We ran HSE06 on the Mg–H complex (Mg_Al–H_i) in aluminum nitride (charge -1, spin 1/2, about Cs symmetry, nucleus: Al with 4 N at 1.84 to 1.91 Å, 3.9 Å from the atom with the most spin, mean of 2 alike) (remark: this charge is never the stable one; the isotropic part lacks core polarization) and found that its smallest-magnitude principal value of the ²⁷Al hyperfine tensor is 37.9 MHz, its intermediate-magnitude principal component of A(²⁷Al) is 38.0 MHz and its largest-magnitude principal value of the ²⁷Al hyperfine tensor is 49.4 MHz.
When the Hf–O complex (Hf_Al–O_i) in alpha-aluminium oxide (R-3c) (charge 0, spin 1/2, about C1 symmetry, nucleus: Al with 7 O at 1.88 to 2.12 Å, 1.98 Å from the atom with the most spin) is calculated with HSE06 (remark: this charge is never the stable one; the isotropic part lacks core polarization), the smallest-magnitude principal value of the ²⁷Al hyperfine tensor is -25.2 MHz, the intermediate-magnitude principal component of A(²⁷Al) is -26.0 MHz and the largest-magnitude principal value of the ²⁷Al hyperfine tensor is -28.1 MHz.